PET-MAD-S 1.6 (machine-learned potential) gives monoclinic TlAgCdS2 (thallium silver cadmium sulfide) (P2/c, no. 13) a formation energy from the elements of -0.47 eV atom⁻¹. SevenNet-l3i5 (machine-learned potential) gives tetragonal ordered Mo0.25W0.75Co2 (P-4m2, no. 115) a softest optical mode frequency at q = 0 (negative if unstable) of 21.83 cm^-1. PBEsol predicts that monoclinic Ag2CdSnSe3Te (Cm, no. 8) has a theoretical density of 5.902 g/cc, an average nearest-neighbor distance of 2.614 angstrom, a lattice constant a of 8.682 angstrom, a lattice parameter b of 8.542 angstrom, a cell length c of 7.498 angstrom and a lattice angle β of the conventional cell of 124.8 degrees. HSE06 predicts that tetragonal Mn-Co-Ni compound Mn4Co3Ni (I4/mmm, no. 139) has a calculated band-gap energy of 0.00 eV. PBEsol gives a 2D sheet of GeSeTe (-1% in-plane biaxial strain) a mean density of states in a window of roughly ±0.2 eV centred on E_F of 0.652 states/eV per atom, an E_strained − E_unstrained of 2.617 meV per atom and an avg. in-plane σ_2D (tension > 0) of -0.747 N/m. r²SCAN predicts that tetragonal Hf-Fe-In compound Hf2FeIn (P4/mmm, no. 123) has a compression modulus of 126 GPa. r²SCAN gives orthorhombic Y2Zr2BiSb (yttrium zirconium bismuth antimonide) (Cmmm, no. 65) a theoretical density of 7.361 g/cc, an average nearest-neighbor distance of 3.083 angstrom, a lattice constant a of 6.090 angstrom, a lattice parameter b of 16.81 angstrom and a cell length c of 6.089 angstrom. r²SCAN predicts that orthorhombic Mo-Ni-Ag-Al compound MoNiAg2Al6 (Amm2, no. 38) (-3% uniaxial strain parallel to [100]) has a first-shell Al bond distance (max.) of 3.277 angstrom and an avg. transverse strain ε_T of 1.043 %. HISS gives Co3In2B2 (Cmmm) a mean density of states in a window of roughly ±0.2 eV centred on E_F of 0.138 states/eV per atom, a spin polarisation near the Fermi level of 53.52 % and a maximum atom-resolved spin moment of 1.855 μB. As measured, unstrained Mo3Pt (A15, Pm-3n) has a band gap of 0 eV (a metal, no gap). r²SCAN gives A15 Mo3Pt (Pm-3n, no. 223) (under biaxial strain of +2% in the (001) plane, other dimensions fixed) a calculated band-gap energy of 0.00 eV. r2SCAN+rVV10 gives tetragonal Hf-Mn-Ru-Ir compound Hf3Mn3Ru4Ir2 (P4/mmm, no. 123) a mean density of states in a window of roughly ±0.4 eV centred on E_F of 0.510 states/eV per atom, a spin polarisation near the Fermi level of 64.68 % and a maximum atom-resolved spin moment of 3.889 μB. PET-OMat-S (machine-learned potential) gives tetragonal FeCuC5N6O (I4mm, no. 107) a V/N of 20.0 A^3/atom. MACE-MPA-0 (machine-learned potential) gives rhombohedral LiIrSi2O6 (R3, no. 146) a formation energy from the elements of -1.96 eV atom⁻¹. mBJ predicts that monoclinic Sr2AuAsO6 (C2/m, no. 12) ((010) biaxial strain, ε = +1.5%) has a calculated band-gap energy of 2.52 eV. HSE06 gives B1 AlN (-0.75% uniaxial strain parallel to [001]) an average electron effective mass of 0.38 mₑ. PBEsol+SOC gives cubic NpSe (neptunium selenide) (Fm-3m, no. 225) a magnetization M of 1.68 μB/atom. r2SCAN+rVV10 predicts that trigonal Ga2Sb4N3P3 (P3m1, no. 156) has a mean density of states in a window of roughly ±0.4 eV centred on E_F of 0.355 states/eV per atom. MACE-MPA-0 (machine-learned potential) gives tetragonal In2AlSb3 (indium aluminum antimonide) (I4/mmm, no. 139) (+1.5% uniaxial strain parallel to [110]) an E_strained − E_unstrained of 1.860 meV per atom and a uniaxial tensile stress (negative in compression) of 1.420 GPa. LDA gives trigonal Hg2MgSSe2 (P-3m1, no. 164) a calculated band-gap energy of 0.00 eV. r²SCAN predicts that CSi3 (P-4m2) has a formation energy from the elements of 0.23 eV atom⁻¹. BLYP gives tetragonal Ba4MgO5 (barium magnesium oxide) (I4/m, no. 87) a calculated band-gap energy of 2.45 eV. HSE06 gives Te (P3121) (-1.2% uniaxial strain along [0001]) an avg. transverse strain ε_T of 0.888 %. HSE06 predicts that rhombohedral YCuF6 (yttrium copper fluoride) (R-3, no. 148) (remark: doubtful: it relaxed to a cell whose proportions differ from the given one's by over 8%) has a formation energy from the elements of -2.90 eV atom⁻¹. PBEsol+DMFT gives Hg2CuTi-type Mn2CoGe ((001) biaxial strain, ε = -1.5%) a maximum dynamically screened moment of a d shell in the paramagnetic state of 2.736 μB and a highest instantaneous on-site magnetic moment of the d electrons of 3.071 μB. HSE06+D3(BJ) gives NbSn4S6Se4 (P3m1) (+1.2% shear strain between [11-20] and [1-100]) a mean density of states in a window of roughly ±0.4 eV centred on E_F of 0.122 states/eV per atom, an E_strained − E_unstrained of 0.515 meV per atom and a shear stress σ_s of 0.632 GPa. PBEsol predicts that tetragonal MgTiN2 (magnesium titanium nitride) (I-42d, no. 122) has a theoretical density of 3.356 g/cc, an average nearest-neighbor distance of 1.963 angstrom, a lattice constant a of 4.695 angstrom, a cell length c of 8.998 angstrom and a ⟨d⟩ from the Mg site to its 4 NNs of 2.102 angstrom. r²SCAN predicts that NbWC2 (Pmm2) (+2% uniaxial strain along [100]) has a first-shell W bond distance (max.) of 2.245 angstrom and an avg. transverse strain ε_T of -0.385 %. HSE06+D3 gives Rn (Fm-3m) (remark: doubtful: two programs disagree under rVV10) an average nearest-neighbor distance of 4.780 angstrom, a lattice constant a of 6.760 angstrom and a ⟨d⟩ from the Rn site to its 12 NNs of 4.780 angstrom. LDA (VWN) gives Ge5MoRh4 (P4/mmm) a mean density of states in a window of roughly ±0.2 eV centred on E_F of 0.665 states/eV per atom. SevenNet-0 (machine-learned potential) predicts that orthorhombic Ta-Sn compound TaSn2 (Fddd, no. 70) has a compression modulus of 87 GPa. PBEsol gives tetragonal Co-In-Sn compound Co9InSn2 (P4/mmm, no. 123) a mean density of states in a window of roughly ±0.4 eV centred on E_F of 1.605 states/eV per atom, a spin polarisation near the Fermi level of -71.51 % and a maximum atom-resolved spin moment of 1.337 μB. r²SCAN gives monoclinic Ir-Rh-Ni-Al compound Ir4Rh2NiAl7 (C2/m, no. 12) a d_avg (Ir site to first-shell neighbours) of 2.691 angstrom.